Simulation summary

r²SCAN+rVV10 gives the cesium cadmium chloride CsCd5Cl11 (C2/m, #12) a nearest neighbours (Cd–Cl) of 2.46 Å and a nearest neighbours (Cs–Cl) of 3.46 Å.